As1 O1 Y2 [Pmmn] / r2SCAN+rVV10, for its lowest face / surface energy 1.05 J/m² / Φ 3.89 eV
Gd1 Ni5 [P6/mmm] / r2SCAN, for its lowest face / surface energy 2.02 J/m² / Φ 4.11 eV